Calculated properties

SevenNet-l3i5 (machine-learned potential) predicts that rhombohedral Nb6Al7 [R-3m] has a shear modulus (Hill average) of 56.65 GPa, a Young's modulus (Hill average) of 151.4 GPa, an elastic constant C11 of 239.7 GPa, an elastic constant C12 of 119.6 GPa, an elastic constant C13 of 101.9 GPa and an elastic constant C33 of 265.4 GPa.

vdW-DF-C09 predicts that a substitutional hafnium impurity at the copper site in chalcopyrite copper gallium diselenide [I-42d] (1/8 substitution) has a net spin moment of the cell of 0.942 μB and a largest spin moment on one atom of 0.477 μB.

r²SCAN gives monoclinic Ca5ZnO6 [C2/m] a formation energy of -2.90 eV/atom.

BEEF-vdW gives a neutral Ag vacancy in AgAu3Cu2Sn2 [Pm] (32-atom cell) a density of states within about 0.4 eV of the Fermi level of 0.340 states/eV per atom.

r²SCAN predicts that a neutral rhodium-on-zinc antisite in tetragonal Sc2Rh5ZnB2 [P4/mbm] (calculated in a cell of 40 atoms) has a density of states within about 0.4 eV of the Fermi level of 0.447 states/eV per atom.

r²SCAN+D3(BJ) predicts that a rhombohedral MgAgCl3(10-11) slab [R-3] (t_film = 10.7 Å) has a surface energy of 0.45 J/m2.

PBEsol gives a (001) thin film of Pt5Ni4 (around 8 Å thick, {210} surface in the parent cubic setting) a lattice constant a of 3.722 Å, a lattice constant b of 8.410 Å, a mean distance to the nearest neighbour of 2.487 Å and a height between the outermost atoms of 6.235 Å.

PET-MAD-S 1.6 (machine-learned potential) predicts that hexagonal RhZn2Ga [P63/mmc] has a formation energy of -0.40 eV/atom.

r²SCAN predicts that PdAuAgCu [P4mm] has a lattice constant a of 2.897 Å, a lattice constant c of 7.294 Å, a density of 12.88 g/cm³, a mean distance to the nearest neighbour of 2.664 Å and a shortest distance between two atoms of 2.584 Å.

PBEsol gives monoclinic Na5LiAs2 [C2/m] a density of states within about 0.4 eV of the Fermi level of 0.171 states/eV per atom.

PET-MAD-S 1.6+D3(BJ) (machine-learned potential) gives a 2D sheet of trigonal AlSCl [P3m1] (number of layers: 3) a cleavage energy of 0.40 J/m2.

PBEsol gives orthorhombic Li2FeCoO4 [Imm2] a volume of 8.2 Å³/atom.

r²SCAN gives B substituting for O in La3BiO [R-3m] (1 in 7) a density of states within about 0.4 eV of the Fermi level of 0.945 states/eV per atom.

r²SCAN50 predicts that a substitutional tellurium impurity at the sulfur site (site 1 of 4) in monoclinic Li2CoGeS4 [Pc] (1/16 substitution) has a calculated widest gap near the Fermi level of 5.482 eV, a calculated gap between filled and empty levels of 5.482 eV, a net spin moment of the cell of 12 μB and a largest spin moment on one atom of 2.754 μB.

PBEsol predicts that a substitutional gallium impurity at the boron site in tetragonal ZrCo2BSi [I4mm] (1/5 substitution) has a density of states within about 0.4 eV of the Fermi level of 0.571 states/eV per atom.

r²SCAN gives a neutral vacancy on the gallium sublattice (next to 2 N and 2 P) in orthorhombic Ga3NP2 [Imm2] (calculated in a cell of 30 atoms) a mean outward shift of the defect site's first shell of neighbours of -0.086 Å and a largest shift of a host atom of 0.972 Å.